First-principles data

α-AlF3(01-12) at its fivefold site, reaction Al* + 3 F* + 3 HI(g) → Al vacancy + AlI3(g) + 3 HF(g) at a top Al atom (originally bonded to 5 F), 1.92 nm² cell; RPBE//r2SCAN+rVV10 (remark: r2SCAN+rVV10 missed its lab check on which materials etch); overall reaction energy, normalized per atom removed: 4.06 eV
β-ZrF4(100), reaction Zr* + 4 F* + 4 SiBr4(g) → Zr vacancy + ZrBr4(g) + 4 SiFBr3(g) at a top Zr atom (originally bonded to 6 F), 1.54 nm² cell; ωB97M-V//r2SCAN+rVV10 (remark: r2SCAN+rVV10 missed its lab check on which materials etch); overall reaction energy, normalized per atom removed: 2.20 eV